[HSE06 on r²SCAN geometries] a-InGaZnO4 model prepared by cooling at 270 K/ps, O atom (bonded to 3 In and 1 Zn at 1.98 to 2.41 Å), defect-free, quenched sample 6 (remark: such values missed their lab check; a learned potential made the glass): NQCC C_Q for ¹⁷O = -2.60 MHz